Simulation summary

An O atom (bonded to 1 In and 3 Zn; 2.77 Å from the defect) at an O vacancy holding two H (charge 0; as two H on metals; the missing O was bonded to 1 In and 3 Zn; nearest metals In at 2.0 Å, Zn at 2.1 Å, Zn at 2.1 Å, Zn at 2.3 Å and In at 3.3 Å) in amorphous ternary oxide containing indium and zinc in a mole ratio of 1 to 3 was studied in HSE06 on r2SCAN geometries (remark: such values missed their lab check; a learned potential made the glass), where its C_Q (e²qQ/h) of ¹⁷O equals 4.89 MHz.
Within HSE06 on r2SCAN geometries, an O atom (of a hydroxyl; neighbours In at 2.11 Å (which has 5 O), In at 2.25 Å (4 O), In at 2.46 Å (5 O); H at 1.027 Å; 1.03 Å from the defect) at interstitial H (charge -1; as a hydroxyl; nearest metals In at 2.5 Å, In at 2.7 Å, In at 2.8 Å, In at 2.9 Å and In at 2.9 Å) in amorphous-phase In$_{2}$O$_{3}$ (remark: such values missed their lab check; a learned potential made the glass; it may ionize in a larger cell; metals trap two of the electrons, and in HSE06 such forms are almost never as stable as charge +1; includes a lasting rearrangement of the glass; the sign means little, as η is near 1) is found to have a C_Q (e²qQ/h) of ¹⁷O of -3.21 MHz and an asymmetry parameter η of the electric field gradient tensor of 0.89.
Within LAK on r2SCAN geometries, an O atom (bonded to 3 Ga at 1.85 to 2.06 Å) in amorphous ternary oxide containing gallium and zinc in a mole ratio of 5 to 1 (quenched structure 4, no defects) (remark: such values missed their lab check; a learned potential made the glass) is found to have a C_Q (e²qQ/h) of ¹⁷O of 5.00 MHz.
Within r2SCAN meta-GGA, an O atom (bonded to 2 In and 2 Zn; 3.05 Å from the defect) at interstitial H (charge +1; as a hydroxyl; nearest metals Zn at 2.3 Å, In at 2.6 Å, In at 2.7 Å, In at 2.8 Å and In at 3.0 Å) in amorphous ternary oxide containing indium and zinc in a mole ratio of 2 to 1 (remark: such values missed their lab check; a learned potential made the glass) is found to have a C_Q (e²qQ/h) of ¹⁷O of -3.20 MHz and an asymmetry parameter η of the electric field gradient tensor of 0.50.
Within LAK on r2SCAN geometries, an O atom (bonded to 1 In, 2 Ga and 1 Zn; 3.65 Å from the defect) at interstitial H (charge +1; as a hydroxyl; nearest metals Ga at 2.5 Å, Ga at 2.5 Å, Zn at 2.9 Å, In at 3.0 Å and In at 3.9 Å) in amorphous InGaZnO_x (In/Ga/Zn molar ratio 1/2/1) (remark: such values missed their lab check; a learned potential made the glass) is found to have a C_Q (e²qQ/h) of ¹⁷O of -2.83 MHz.
Within LAK on r2SCAN geometries, an O atom (bonded to 1 In and 3 Zn; 3.26 Å from the defect) at interstitial H (charge -1; as a hydroxyl; nearest metals Ga at 2.2 Å, Zn at 2.3 Å, In at 2.4 Å, In at 3.0 Å and In at 3.0 Å) in amorphous InGaZnO_x (In/Ga/Zn molar ratio 2/1/1) (remark: such values missed their lab check; a learned potential made the glass; it may ionize in a larger cell; metals trap two of the electrons, and in HSE06 such forms are almost never as stable as charge +1) is found to have a C_Q (e²qQ/h) of ¹⁷O of 1.51 MHz.
Within r2SCAN meta-GGA, an O atom (neighbours Ga at 1.93 Å (which has 5 O), Ga at 1.99 Å (5 O), Ga at 2.03 Å (4 O), In at 2.28 Å (5 O); 2.35 Å from the defect) at an O vacancy (charge 0; the missing O was bonded to 1 In and 2 Ga; nearest metals Ga at 1.6 Å, Ga at 1.8 Å, In at 2.5 Å, Ga at 3.0 Å and Zn at 3.2 Å) in amorphous In-Ga-Zn oxide (In:Ga:Zn = 1:3:2) (remark: such values missed their lab check; a learned potential made the glass) is found to have a C_Q (e²qQ/h) of ¹⁷O of -2.05 MHz and an asymmetry parameter η of the electric field gradient tensor of 0.58.
An O atom (bonded to 2 Ga and 1 Zn; 3.21 Å from the defect) at an O vacancy holding one H (charge +1; as H on metal; the missing O was bonded to 1 Ga and 2 Zn; nearest metals Zn at 1.6 Å, Zn at 1.9 Å, Ga at 2.8 Å, Ga at 3.2 Å and Ga at 3.4 Å) in amorphous Ga-Zn oxide (Ga:Zn = 1:1) was studied in LAK on r2SCAN geometries (remark: such values missed their lab check; a learned potential made the glass; includes a lasting rearrangement of the glass), where its C_Q (e²qQ/h) of ¹⁷O equals 4.64 MHz.